Q: What does PBEsol+SOC give for Sc2MnNi (P4/mmm)?
A: The magnetic moment is 0.7 μB per atom.

Task: estimate the HSE06 result for TaFe4Hg (F-43m).
Answer: magnetic moment 1.7 μB per atom

Q: What does HSE06 give for Ti2Co4Al3 (P-3m1)?
A: The magnetic moment is 0.6 μB per atom.

Q: What does PBEsol give for CuCo2Ni (I-4m2)?
A: The magnetic moment is 1.0 μB per atom.

Q: What does BEEF-vdW give for CrRh4NiAl2 (P4/mmm)?
A: The magnetic moment is 0.5 μB per atom.

Q: What does WC give for UPd2Al3 (P6/mmm) (remark: not the ground state)?
A: The magnetic moment is 0.4 μB per atom.

Task: estimate the MS-PBEl result for cubic triiron tetraoxide (under uniaxial strain of +2% in the [110] direction).
Answer: magnetic moment 0.6 μB per atom
When unstrained Fe3O4 (inverse spinel, Fd-3m) is measured, the saturation moment per atom is 0.586 μB (low temperature).

Q: What does HSE06 give for CoO (cobaltous oxide) (F-43m) (moments aligned in the same direction)?
A: The magnetic moment is 1.5 μB per atom.

Q: What does HSE06 give for MnPd (P4/mmm) (pressurized to 12 GPa) (remark: not the ground state)?
A: The magnetic moment is 2.3 μB per atom.

Q: What does HSE06 give for K2NaUBr6 (Fm-3m)?
A: The magnetic moment is 0.3 μB per atom.

Task: estimate the SCAN+rVV10 result for BaTaRhO6 (P312).
Answer: magnetic moment 0.2 μB per atom

Q: What does HSE06 give for Mn2MoN (R3m)?
A: The magnetic moment is 1.3 μB per atom.